Simulation summary

The etch step (*O)3SiF + HF(g) → (*O)2SiF2 + *OH (HF breaking the Si-O back bond; biaxially strained by +4%) on (101) surface of α-cristobalite SiO$_2$ with a single-silanol density of 4.9 nm⁻² (computational cell spanning 1.76 nm² in the surface plane) was studied in rev-vdW-DF2//r²SCAN+rVV10 (remark: not checked against measurements), where its adsorption energy before reaction (negative if bound) equals -0.73 eV, its reaction energy (from the separated reactants to the product) equals -0.23 eV and its reaction energy (from the separated reactants to the product, at the best site found) equals -0.41 eV.